DFT results

[r2SCAN+U] BaThO3 (space group Pnma): calculated least direct gap = 4.71 eV
[HSE] Cl3 Re1 (space group P21/m): calculated least direct gap = 1.61 eV, calculated band gap with spin-orbit coupling = 1.58 eV